Compound  System  Functional  Remark  Bader charge of Zr (ground state) [e]  Bader charge of Zr (with the core hole, counting its charge) [e]
clean (-111) face of ZrO2 in the monoclinic phase  surface Zr atom (bonded to 6 O, and to N of the adsorbate; 1.4 Å below the adsorbate-free surface's top heavy atom) beside intact adsorbed NF3, coverage = 0.75/nm2  r²SCAN on r²SCAN+rVV10 geometries  at best metastable, as a reacted form is lower  2.62  2.67